Computed values

BiCu₂Y₅ (I4/mcm, No. 140) | DFT-r2SCAN | 400–700 nm absorption cross section per volume of a sphere in water in the small-particle limit: 23 μm²/μm³ | 700–1350 nm absorption cross section per volume of a sphere in water in the small-particle limit: 6.7 μm²/μm³